Compound	Symmetry	System	Theory	165 nm refractive index calculated with the HSE06 hybrid functional	HSE06 birefringence at 165 nm
Cs$_2$F$_6$KMo	Fm-3m	wavelength: 165	DFT-HSE06	1.71	0.000